A neutral vacancy on the La sublattice (3-fold site) in La5Ir2Sb (space group No. 69) (supercell size: 32 atoms) was studied in HISS, where its near-Fermi-level density of states (DOS, window half-width ≈ 0.4 eV) equals 0.700 states/eV per atom.
A neutral vacancy on the Se sublattice (site 1 of 4) in TaPt2S2Se4 (space group No. 156) (supercell size: 36 atoms) was studied in r2SCAN+D3(BJ), where its near-Fermi-level density of states (DOS, window half-width ≈ 0.4 eV) equals 0.321 states/eV per atom.